DFT results

formula; symmetry; system; theory; remark; calculated E_gap [eV]
MnTiF6; Fm-3m; -; RS-DDH; -; 5.11
CaCuPH; P63mc, No. 186; -; HSE06; -; 0.00
RhSbSe4; C2/m, No. 12; -; HSEsol; -; 0.24
BaMn2Pb2; I4/mmm, No. 139; keeping the BaMn2Sn2 lattice; HSEsol; -; 0.00
BaSrScBiO6; R3; -; HSE06; -; 3.76
KAgO2; C2/m, No. 12; -; vdW-DF2; -; 0.53
Zr3W2; I4/mmm; +0.8% uniaxial strain along [001]; HSE03; -; 0.00
RbAsS3; Immm, No. 71; keeping the CsAsS3 lattice; mBJ; -; 2.58
Hg2SiS4; I-42m, No. 121; -; HSE06; -; 2.14
In3Ga3N3PAs2; P1, No. 1; 4.5 GPa; PBEsol; -; 0.00
Ca4ZnO5; I4; -; HSE06; -; 4.81
hexalithium uranate; R-3m, No. 166; +2% (0001) biaxial strain; DSH; -; 6.48
In4AlAs3Sb2; Imm2, No. 44; -; r²SCAN50; -; 2.66
BaAl2Ga2O7; P63/m, No. 176; 4.5 GPa; r²SCAN+SOC; -; 4.93
Hg5Cu3; P4/mmm, No. 123; -; GAM; doubtful: it relaxed to a cell whose proportions differ from the given one's by over 8%; 0.00
CsIrS2; P63/mmc, No. 194; -; HSE06; -; 2.24
TiNbGe2Si2; C2; -0.8% uniaxial strain along [010]; optB88-vdW; -; 0.00
Ca2CdSeO6; Fm-3m, No. 225; -; r²SCANh; -; 2.38
K2LiGaF6; Fm-3m, No. 225; -; r²SCAN; -; 7.51
C22H24Se4; P-1, No. 2; -; HSE06+D3(BJ); -; 2.22
CrPt3S8; C2/m; -; PBEsol+DMFT; -; 0.00
Ir4Co5Ni; P-6m2, No. 187; -; PBEsol; -; 0.00
CaZrNb2O8; I-4m2, No. 119; -; AM05; -; 3.19
RuCoNi2Si8; R-3m, No. 166; uniaxial strain ∥ [1-100]: -2%; HSE06; -; 0.00